According to HSE06, a Li-on-Al substitution (LiAl) in InAl3P4 (#215) (ordered alloy) has a shortest Li–P bond length, q = -1 of 2.38 Å, a Li displacement from the ideal lattice site, charge state -1 of 0.08 Å, a shortest Li–P bond length, q = -2 of 2.42 Å and a Li displacement from the ideal lattice site, charge state -2 of 0.01 Å.